At the r2SCAN meta-GGA level, ordered LaCu2As0.5P1.5 in P-4m2 shows a unscreened plasma energy of free electrons of 4.36 eV, a least unscreened plasma energy over polarisations of 1.12 eV, a lowest plasmon of 15.55 eV, a sunlight absorbed by an opaque piece of 48 %, a daylight through a 10 nm film of 23 % and a width of hyperbolic range of 0.59 eV. According to r²SCAN+rVV10, ScSbTe in I4/mmm has a mean interband ε2 from 800 to 2500 nm of 14. At the r2SCAN meta-GGA level, Zr2ZnGa9 in P4/mmm shows a colour CIELAB (L*) of 87, a colour CIELAB (a*) of 1, a colour CIELAB (b*) of -1 and a colour CIELAB (C*) of 2. According to HSE06 hybrid DFT, K3Al2H9 in P6_3/mmc has a calculated band gap of 4.13 eV. According to r²SCAN+rVV10, Li4Sr3Sb4 in Immm has a states at the Fermi level of 0.096 per eV per atom. At the r2SCAN meta-GGA level, LiSr2Nb3O10 in C2 shows an energy above hull of 38 meV/atom, a cohesive energy of 6.35 eV/atom and a density of 4.82 g/cm³. At the r2SCAN meta-GGA level, Ir4SiP in P4/mmm shows a states at the Fermi level per eV per atom of its element (Ir 5d) of 0.70, a states at the Fermi level per eV per atom of its element (Si 3p) of 0.21 and a states at the Fermi level per eV per atom of its element (P 3p) of 0.14. According to r2SCAN meta-GGA, Li2CaGdF8 in I-4 has a net moment of 0.50 μB per atom. According to r²SCAN+rVV10, Sr2AgAu3Bi4 in P-4m2 has a states at the Fermi level per eV per atom of its element (Sr 4d) of 0.19, a states at the Fermi level per eV per atom of its element (Ag 4d) of 0.061, a states at the Fermi level per eV per atom of its element (Au 5d) of 0.093, a states at the Fermi level per eV per atom of its element (Bi 6s) of 0.026 and a states at the Fermi level per eV per atom of its element (Bi 6p) of 0.42. At the r2SCAN meta-GGA level, La2RuCu in Fm-3m shows an interband ε2 (0.5 eV) of 15, an interband ε2 (0.75 eV) of 33, an interband ε2 (1 eV) of 51, an interband ε2 (1.25 eV) of 24, an interband ε2 (1.5 eV) of 23 and an interband ε2 (2 eV) of 24. At the r²SCAN+rVV10 level, C10H18O4Sn2 in P-1 shows an elastic constant (C11) of 20.5 GPa, an elastic constant (C12) of 7.5 GPa, an elastic constant (C13) of 11.0 GPa, an elastic constant (C22) of 31.7 GPa, an elastic constant (C23) of 12.6 GPa and an elastic constant (C33) of 19.3 GPa. At the r2SCAN meta-GGA level, Y2Rh3Zn in P6_3/mmc shows a states at the Fermi level of 0.79 per eV per atom. According to r2SCAN meta-GGA, KPr(SeO4)2 in P2_1/c has an electron mass (at 10° from c) of 0.61 m_e, an electron mass (along b) of 0.63 m_e and an electron mass (at 10° from the normal to the bc plane) of 0.79 m_e. According to r2SCAN meta-GGA, Na3UPu2S6 in C2/m has a site moments (U) of 2.45 μB and a site moments (Pu) of 4.82 μB. According to r2SCAN meta-GGA, CaB12C2 in Imma has a distance to the next valence band of 0.14 eV. At the r2SCAN meta-GGA level, MoCo2Ru in P4/mmm shows a nearest neighbours (Co–Ru) of 2.60 Å and a nearest neighbours (Mo–Co) of 2.60 Å. According to r2SCAN meta-GGA, Sc2Pd3Au2 in C2/m has a permittivity at 633 nm (ε1) of 4.2 and a permittivity at 633 nm (ε2) of 16. At the r²SCAN+rVV10 shifted to the HSE06 gap level, RaLa2MnS5 in I4/mcm shows a refractive index at 589 nm (across c) of 2.71 and a refractive index at 589 nm (along c) of 2.75. At the r2SCAN meta-GGA level, Ni4CdP3 in Imm2 shows a mean Bader charge (Ni) of 0.15 e, a mean Bader charge (Cd) of 0.58 e and a mean Bader charge (P) of -0.39 e. According to r2SCAN meta-GGA, CaPd4Zn8 in I4/mmm has a colour CIELAB (L*) of 85, a colour CIELAB (a*) of 0.00, a colour CIELAB (b*) of 9 and a colour CIELAB (C*) of 9. According to r2SCAN meta-GGA, Y2Pt6P in R-3m has a mean Bader charge (Y) of 1.86 e, a mean Bader charge (Pt) of -0.67 e and a mean Bader charge (P) of 0.28 e. According to r²SCAN+U, CuMgRhO4 in Imma has a mean Bader basin volume (Cu) of 9.2 Å³, a mean Bader basin volume (Mg) of 5.4 Å³, a mean Bader basin volume (Rh) of 10.8 Å³ and a mean Bader basin volume (O) of 12.9 Å³. At the r2SCAN meta-GGA level, BaSbF5 in Pbcm shows a mean Bader basin volume (Ba) of 23.8 Å³, a mean Bader basin volume (Sb) of 20.8 Å³ and a mean Bader basin volume (F) of 15.5 Å³. According to r2SCAN meta-GGA, ScTi2Cu4 in I4/mmm has a states at the Fermi level per eV per atom of its element (Sc 3d) of 0.58, a states at the Fermi level per eV per atom of its element (Ti 3d) of 0.81 and a states at the Fermi level per eV per atom of its element (Cu 3d) of 0.059. At the r2SCAN meta-GGA level, Ba5Au2Ga2 in Cmce shows a volume of 36.9 Å³ per atom. According to r²SCAN+U, ordered Sr2.5Ca1.5Mn3FeO12 in Pm has an electrons per atom (filled shells, Mn 3d) of 4.8, a band centre from the Fermi level (filled shells, Mn 3d) of -4.18 eV, an electrons per atom (filled shells, Fe 3d) of 5.6, a band centre from the Fermi level (filled shells, Fe 3d) of -5.85 eV, an electrons per atom (filled shells, O 2p) of 5.1 and a band centre from the Fermi level (filled shells, O 2p) of -2.50 eV. At the r²SCAN+rVV10 level, δ-GaSe in P63mc shows a distance to the next valence band of 0.35 eV. At the r2SCAN meta-GGA level, Ti4SbAsN2 in P-6m2 shows a bulk modulus of 172 GPa. According to r2SCAN meta-GGA, Fr2NaCaF6 in Fm-3m has a sizes of spin moments (with spin-orbit coupling, F) of 0.10 μB and a net spin moment (with spin-orbit coupling) of 0.73 μB per formula unit. At the r²SCAN+rVV10 level, CuBr2·4H2O in P2_1/c shows an elastic constant (C44) of 14.3 GPa, an elastic constant (C55) of 10.5 GPa, an elastic constant (C66) of 9.3 GPa, an elastic constant (C15) of -5.2 GPa, an elastic constant (C25) of -2.9 GPa and an elastic constant (C35) of 0.0 GPa. According to r2SCAN meta-GGA, Pd3Cu3Ag in P6_3/m has a mean Bader basin volume (Pd) of 15.6 Å³, a mean Bader basin volume (Cu) of 11.6 Å³ and a mean Bader basin volume (Ag) of 15.5 Å³. According to r2SCAN meta-GGA, LaYPdAg in F-43m has an absorption of a small sphere in water (400 to 700 nm) of 24 μm²/μm³ and an absorption of a small sphere in water (700 to 1350 nm) of 11 μm²/μm³.